r2SCAN on r2SCAN+rVV10 geometries gives a surface O atom (bonded to H and Hf, and to Zr of the adsorbate; 0.1 Å below the adsorbate-free surface's top heavy atom; one of 2 alike) beside the adsorbed product of the step O-H* + ZrCp(NMe2)3 → O-Zr(C5H5)(NMe2)2* + HNMe2 on (-111)-oriented monoclinic HfO₂ with a hydroxylated surface holding 2.3 terminal OH, 2.3 bridged OH and 2.3 H₂O per square nanometre (at a coverage of 0.76/nm²) (remark: the product may have lower forms) a ground-state QTAIM charge of O of -1.34 e, a net Bader charge of the core-ionized oxygen atom, core-hole charge included of -0.87 e and a difference between the highest and lowest initial-state O 1s shifts of like atoms of 0.30 eV.
r2SCAN on r2SCAN+rVV10 geometries predicts that a surface O atom (bonded to Si, and to Si of the adsorbate; accepting an H bond from O; 0.2 Å above the adsorbate-free surface's top heavy atom) beside the adsorbed product of the step O-H* + Si2Cl6 → O-Si(SiCl3)Cl2* + HCl (SiCl3 = trichlorosilyl) on α-quartz SiO₂(0001) with a geminal silanol surface concentration of 9.7 × 10¹⁴ cm⁻² (at a coverage of 0.70/nm²) (remark: the product may have lower forms) has a ground-state QTAIM charge of O of -1.62 e and a net Bader charge of the core-ionized oxygen atom, core-hole charge included of -0.93 e.
DFT (r2SCAN) predicts that the complex formed by nitrogen on the oxygen site and silicon on the lanthanum site in hexagonal La₂O₃ (0 charge state, on the oxygen site with 4 lanthanum neighbors between 2.37 and 2.45 Å) has an atoms-in-molecules (AIM) charge of one oxygen atom 3.6 Å from the defect's center of -1.37 e, an average Bader charge of 2 La atoms 3.8 Å from the defect center of 2.09 e, an atoms-in-molecules (AIM) charge of one lanthanum atom 4.0 Å from the defect's center of 2.10 e, an atoms-in-molecules (AIM) charge of one oxygen atom 4.1 Å from the defect's center of -1.44 e, an atoms-in-molecules (AIM) charge of one oxygen atom 4.3 Å from the defect's center of -1.40 e and an average Bader charge of 2 La atoms 5.7 Å from the defect center of 2.09 e.